Within mBEEF, neutral antisite Cr on the W sublattice (Cr_W) in WCrB (Pnma) (24-site supercell, all Δμ = 0 relative to the elemental phases) (remark: doubtful: it includes the strain energy of another functional's geometry) is found to have a formation enthalpy of 0.83 eV.
A thin film exposing the (10-10) face of Mg2Eu (approximately 11 Å thick, with Sr on the outermost Eu sites) was studied in PBEsol, where its spin polarization near EF equals 16.56 % and its largest local magnetic moment (spin contribution) equals 7.000 Bohr magnetons.
Within r²SCAN, a two-dimensional (2D) nanosheet of WSTe is found to have an electron affinity of 3.82 eV.
Within SevenNet-l3i5 (machine-learned potential), Sc5ZrAu4 (P4/mmm) is found to have a single-crystal elastic constant C44 of 28.38 GPa, a Hill-averaged Poisson ratio of 0.388, a longitudinal wave velocity of the polycrystalline aggregate of 3.758 km s⁻¹, a transverse wave speed cT in a polycrystalline solid of 1.609 km s⁻¹ and an elastic-constant Debye temperature TD of 196.9 K.
Within r²SCAN, Pt6CoAl2 (Fmmm) is found to have a crystal density of 16.44 g/cm^3, a mean nearest-neighbor separation of 2.591 Å, an a-axis lattice constant of 3.936 Å, a lattice parameter b of 11.15 Å, a unit-cell parameter c of 11.82 Å and a mean bond length at the Pt site for 12-fold coordination of 2.768 Å.
A (11-20)-oriented surface of ordered In0.5Ga0.5P0.25Sb0.75 (P3m1) (6.5 Å thin film) was studied in r²SCAN, where its calculated band-gap energy equals 0.85 eV.
Within r²SCAN, ScAgSn (P63mc) is found to have a N(E) within ~0.4 eV of EF of 0.280 states/eV per atom.
A neutral vacant Ge site (Va_Ge) in YAlGe2O7 (C2) (33-atom simulation cell) was studied in GW (G₀W₀@r2SCAN), where its calculated largest gap near EF equals 2.138 eV and its calculated HOMO-LUMO gap equals 2.002 eV.